Calculated properties

r2SCAN+rVV10 run on a shorted capacitor of polar (Pca21) Hf0.5Zr0.5O2 (111) between Ru(0001) electrodes, 6 cation planes thick, ordered alloy, hcp Ru strained to fit the film, abrupt single-domain model, polarization counted from cubic fluorite, with Hf in place of all the outermost cations at its top interface, polarized toward the top interface, at the interface that the polarization points away from (remark: not checked against measurements) finished: surface density of contacts between the film's Hf and the electrode's Ru = 15.5 per nm², d_min(Hf_film–Ru_electrode) = 3.00 angstrom, average length of interfacial contacts between Hf atoms of the film and Ru atoms of the electrode = 3.43 angstrom